Computed values

At the r2SCAN+D3(BJ)-ATM level, Hf substituting for Sn in TiSnSe4 (P-1) (1 in 4) (remark: doubtful: the cells may differ in a second way, such as a distortion that only some of them made, so their differences needn't come from the stated change) shows a D(E) averaged from about 0.4 eV below to about 0.4 eV above EF of 0.230 states/eV per atom.

According to DFT (PBEsol), Cs at the Ba position (site 2 of 2) in Ba₃ScNb₂O₉ (P3̄m1, No. 164) (substitution level 1/6) has a D(E) averaged from about 0.4 eV below to about 0.4 eV above EF of 0.163 states/eV per atom.

According to r2SCAN meta-GGA, WNbSi2P2 (P4mm) has a D(E) averaged from about 0.4 eV below to about 0.4 eV above EF of 0.281 states/eV per atom.

At the r2SCAN meta-GGA level, Bi at the Mo position in MoAl₅ (P6₃22, No. 182) (substitution level 1/8) shows a D(E) averaged from about 0.4 eV below to about 0.4 eV above EF of 0.299 states/eV per atom.